| compound | theory | remark | reaction energy (each species adsorbed separately) [eV] |
|---|---|---|---|
| CHCHCCHCH(ads) → CHCHCCHC(ads) + H(ads) on the Ni(111) surface | r2SCAN+rVV10//rev-vdW-DF2 | not checked against measurements | 0.14 |